Simulation summary

Au3PSSe3 (space group Cm) / r²SCAN (remark: without LO-TO splitting) / highest phonon wavenumber at q = 0 (without LO–TO splitting): 484 cm⁻¹
Pt3Zn4 (space group R-3m) / GGA-PBEsol / enthalpy of formation: -0.4 eV/atom
titanite-type CaGe2O5 (space group C2/c), at 16 GPa / r²SCAN / hole eff. mass (directional harmonic avg.): 2.685 m0 / median ħω of optical transitions: 11.44 eV
Hg6S5Se (space group P31m) / HSE / calculated lowest direct band-gap energy E_dir: 0.331 eV
Tl3Bi3Te5Se (space group Cm) / GGA-PBEsol / θD from the mean sound velocity: 142.4 K
CoNi5 (space group P4/mmm) / HSE03 / calculated VBM–CBM gap: 0.0 eV
Sn4Se5S (space group C2/m) / r²SCAN / calculated VBM–CBM gap: 0.0 eV
Hf2TiRu (space group P4/mmm) / GGA-PBEsol / θD from the mean sound velocity: 304.0 K
rocksalt CoO (space group Fm-3m), +1.6% biaxial strain in the (110) plane, other dimensions held / PBEsol+SOC (remark: not the ground state) / density of electronic states g(E) within roughly 0.2 eV on either side of the Fermi level: 1.978 states/eV per atom / largest atomic spin magnetic moment: 2.471 Bohr magnetons / largest magnitude of the atomic orbital moment μL: 0.179 Bohr magnetons; vs measured: unstrained CoO (rock salt, Fm-3m): ordered moment 3.8 μB (for Co)
SrMg3PbN4 (space group Cm), +3% uniaxial strain along [001] / CAM-B3LYP / calculated VBM–CBM gap: 4.4 eV
Cd4Pd2GaAl (space group P-6m2) / HSE / calculated VBM–CBM gap: 0.0 eV
Ti4InPbN2 (space group P-6m2) / GGA-PBEsol / density of electronic states g(E) within roughly 0.2 eV on either side of the Fermi level: 0.624 states/eV per atom
SiC (space group Cm) / SCAN / density of electronic states g(E) within roughly 0.4 eV on either side of the Fermi level: 0.163 states/eV per atom
Mg6MnO8 (space group Fm-3m), +1% uniaxial strain along [001] / vdW-DF-C09 / magnetic moment: 0.2 Bohr magnetons per atom
ZnTe (space group P63mc), started as P63mc (form 2) / PBEsol+D3 / total energy with respect to the P63mc structure (form 1): -0.080 meV per atom
φ-AgIn2 (space group I4/mcm), +1% uniaxial strain along [110] / r²SCAN (remark: doubtful: the k-mesh, or the interpolation on it, may be too coarse) / a: 6.861 Å / lattice constant c: 5.725 Å / average strain perpendicular to the loading direction: -0.463 %; vs measured: unstrained AgIn2 (CuAl2 type, I4/mcm): a = 6.883, c = 5.615 Å
LaTlSeTe (space group R3m) / BLYP / calculated VBM–CBM gap: 1.8 eV
C28H24N2O4S4 (space group P-1), at 2 GPa / PBEsol+D3(BJ) / conduction-band effective mass: 1.76 m0
alpha-CO (space group P213) / rev-vdW-DF2 / atomic volume: 21 Å³ per atom
ZrIrAs (space group P-43m) / DFT-LDA (remark: doubtful: it includes the strain energy of another functional's geometry) / ΔE relative to the F-43m configuration: 402.3 meV per atom
Nb3AlN2 (space group P63/mmc) / r²SCAN / atomic volume: 13 Å³ per atom
La2NdAg (space group I4/mmm) / PET-OMat-S (machine-learned potential) / wavenumber of the lowest-lying optical phonon at the Brillouin zone centre (negative if imaginary): 47.13 cm⁻¹
Mg2CdZnO4 (space group P3m1), -1.2% biaxial strain in the (0001) plane / GGA-PBEsol / atomic volume: 13 Å³ per atom
Y2MnZrS6 (space group R3) / r²SCAN / atomic volume: 23 Å³ per atom